Within PBEsol, TiSi2O6 in C222 (+2% [100] uniaxial strain, lateral dimensions fixed) is found to have a uniaxial stress (+ tensile, − compressive) of 3.342 GPa.

Within PBE, CuHfN2 in P3m1 (-1.5% uniaxial strain along [0001]) (remark: doubtful) is found to have a uniaxial stress (+ tensile, − compressive) of -4.273 GPa.

Within rev-vdW-DF2, Pb8SSe7 in Amm2 (+2% uniaxial strain along [100], other dimensions held) is found to have a uniaxial stress (+ tensile, − compressive) of 2.279 GPa.

Within PBEsol, Hf2ZrTiO8 in P-42m (-3% [110] uniaxial strain, lateral dimensions fixed) is found to have a uniaxial stress (+ tensile, − compressive) of -10.04 GPa.

Within PBEsol, Ru2Ni2CuAl5 in P2/m (uniaxial strain ε = +2.4% along [001]) (remark: doubtful) is found to have a uniaxial stress (+ tensile, − compressive) of 4.675 GPa.

Within PBE, GaAlNP in P3m1 (uniaxial strain ε = -2% along [11-20]) (remark: doubtful: the cell isn't fully relaxed) is found to have a uniaxial stress (+ tensile, − compressive) of -2.521 GPa.

Within PBE, rock-salt SnSb (uniaxial strain ε = -2% along [111]) (remark: doubtful) is found to have a uniaxial stress (+ tensile, − compressive) of -0.759 GPa.

Within PBE, Hf2NbO6 in P-3m1 (-3.6% [0001] uniaxial strain, lateral dimensions fixed) is found to have a uniaxial stress (+ tensile, − compressive) of -12.86 GPa.